| Compound | Symmetry | Functional | Remark | Result |
|---|---|---|---|---|
| Cu4In7Ni2Sn | Pm | DFT (r2SCAN) | - | In-site bond distance averaged over the first neighbor shell 2.784 Å |
| CoInSb | F-43m | SevenNet-0 (machine-learned potential) | - | G_Hill 22.78 GPa; modulus of elasticity (Hill average) 63.68 GPa; C11 144.5 GPa; C12 83.95 GPa; C44 18.80 GPa; Voigt-Reuss-Hill Poisson ratio ν_VRH 0.398 |
| As4BaCaMn8 | P2/m | DFT (r2SCAN) | doubtful: the cells may be in different spin or electronic states, so their differences needn't come from the stated change | density 5.377 g/cm³; mean nearest-neighbour (NN) spacing 2.659 Å; cell parameter a 7.701 Å; length of lattice vector b 4.412 Å; unit-cell edge length c 8.699 Å; β (conventional cell) 106.7 deg |
| Fe2Pt | C2/m | DFT (PBEsol) | - | net magnetization 1.93 μB per atom |